First-principles data

Compound; Symmetry; System; Theory; Remark; Isotropic component of the ⁹¹Zr hyperfine tensor [MHz]
monoclinic ZrO2; P21/c; Ca on Zr's site, charge -1, spin 1/2, about C1 symmetry, nucleus: Zr with 7 O at 2.04 to 2.24 Å, 2.12 Å from the atom with the most spin; r2SCAN on HSE06 geometries; "this charge is never the stable one; the isotropic part is numerically unsure by about 3 MHz; the isotropic part lacks core polarization; in a test radical the isotropic part was over 25% off the all-electron value"; 11.5
ZrHfO4; Pc; F_O–Ta_Hf center, polar orthorhombic phase, Hf and Zr in alternate (001) planes, charge -1, spin 1/2, on the O site with 2 Hf and 2 Zr at a mean 2.19 Å, about C1 symmetry, nucleus: Zr with 6 O at 1.99 to 2.29 Å and 1 F at 2.33 Å, 3.88 Å from the atom with the most spin; r2SCAN on HSE06 geometries; "hardly checked against measurements for such a metal; this charge is never the stable one; the isotropic part is numerically unsure by about 3 MHz; the isotropic part lacks core polarization; in a test radical the isotropic part was over 25% off the all-electron value"; -7.12